aniline adsorbed on bare α-Al2O3(0001), undissociated, 0.73 molecules/nm²
functional: rev-vdW-DF2//r2SCAN+rVV10
adsorbate binding energy Eb (more negative = stronger binding): -1.99 eV

acetylacetone (enol) adsorbed on α-cristobalite SiO2(101) with 4.9 single silanols per nm², undissociated, 0.61 molecules/nm²
functional: RPBE-D3//r2SCAN+rVV10
remark: the same calculation in r2SCAN+rVV10 missed its lab check
adsorbate binding energy Eb (more negative = stronger binding): -0.87 eV

TiCl₄ on (2×1) Si₀.₅Ge₀.₅(100) with the dimer dangling bonds saturated by hydrogen, one H per dimer atom, undissociated, 0.82 molecules/nm²
functional: ωB97M-V//r2SCAN+rVV10
remark: not checked against measurements; one random arrangement of the alloy
adsorbate binding energy Eb (more negative = stronger binding): -0.50 eV

SF₄ adsorbed on the fluorinated m-HfO₂(1̄11) surface with a surface F density of 18.3 nm⁻², undissociated, 0.76 molecules/nm²
functional: HSE06-D3//r2SCAN+rVV10
remark: not checked against measurements; partly dissociated, with a bond stretched by over 18%; the surface is metastable, as it has a lower form; at best metastable, as a reacted form is lower in r2SCAN+rVV10; a bond of the surface opens
adsorbate binding energy Eb (more negative = stronger binding): -0.88 eV